First-principles data

* SiCl₂ on β-Si₃N₄(0001) with surface coverages of 6.0 NH₂/nm² and 6.0 NH/nm², molecular adsorbate, areal density 0.67 nm⁻²: r2SCAN+rVV10 (remark: at best metastable, as a reacted form is lower in r2SCAN+rVV10) shortest adsorbate–surface Si–N distance 1.93 Å, largest change in d(Si–Cl) from the free to the adsorbed molecule 0.101 Å